DFT (r2SCAN) run on InN:Se (P63mc, [Se] = 2.0×10²¹ cm⁻³, 6.25% of N sites), without spin-orbit coupling, periodic arrangement of neutral dopant atoms, undoped bulk r2SCAN cell dimensions (remark: not checked against measurements) finished: computed host E_g without dopants = 0.069 eV
LAK on r2SCAN geometries run on Zn2SnO4 (P4122) with Ce on 12.5% of the Sn sites (1.5×10²¹ cm⁻³), periodic array of neutral dopants, at the undoped r2SCAN lattice, no spin-orbit coupling (remark: not checked against measurements) finished: computed host E_g without dopants = 2.263 eV
LAK on r2SCAN geometries run on SiGe (F-43m) with V on 6.25% of the Ge sites (1.5×10²¹ cm⁻³), ordered alloy, periodic array of neutral dopants, at the undoped r2SCAN lattice, no spin-orbit coupling (remark: not checked against measurements) finished: computed host E_g without dopants = 1.112 eV
LAK on r2SCAN geometries run on Zn2SnO4 (P4122) with Al on 3.12% of the Zn sites (7.7×10²⁰ cm⁻³), periodic array of neutral dopants, site beside 6 O, at the undoped r2SCAN lattice, no spin-orbit coupling (remark: not checked against measurements) finished: computed host E_g without dopants = 2.267 eV
TASK on r2SCAN+rVV10 geometries run on cadmium-doped γ-InSe, R3m, with Cd substituting for 3.12% of the In atoms (5.3×10²⁰ /cm³), bulk van der Waals crystal, ordered neutral dopants on the site next to 3 Se and 1 In in the layer's lower half along z, lattice fixed at undoped-host r2SCAN+rVV10 values, 3m site, without spin-orbit coupling (remark: not checked against measurements) finished: computed host E_g without dopants = 1.483 eV
LAK on r2SCAN geometries run on anatase TiO2 (I41/amd) with Ce on 6.25% of the Ti sites (1.8×10²¹ cm⁻³), periodic array of neutral dopants, at the undoped r2SCAN lattice, no spin-orbit coupling (remark: not checked against measurements) finished: computed host E_g without dopants = 2.740 eV
DFT (r2SCAN) run on CdTe (F-43m) with Al replacing 3.12% of the Cd atoms (4.5×10²⁰ cm⁻³), periodically repeated neutral impurity, at the pure host's r2SCAN+rVV10 lattice constants, SOC not included (remark: not checked against measurements) finished: computed host E_g without dopants = 1.208 eV